Simulation summary

Crystal; Symmetry; System; Method; Result
Fe₄CoAl₅; #123; -; DFT-PBEsol; "density of electronic states g(E) within roughly 0.4 eV on either side of the Fermi level 0.980 states/eV per atom; DOS spin polarization near EF -52.95 %; largest local magnetic moment (spin contribution) 0.767 μB"
PtAg3; Pm-3m; Au substituting for Pt, 1 in 8; v2-sregTM; density of electronic states g(E) within roughly 0.4 eV on either side of the Fermi level 0.282 states/eV per atom